formula, system, functional, remark, energy relative to 0.875 perovskite BaTiO3 + 0.125 perovskite NaNbO3 [meV per formula unit]
8-formula-unit BaTiO₃ perovskite supercell with 1 Na substituted for Ba and 1 Nb for Ti, "one quasi-random realization, no residual stress", HSE06 on r²SCAN+rVV10 geometries, not checked against measurements, 34.7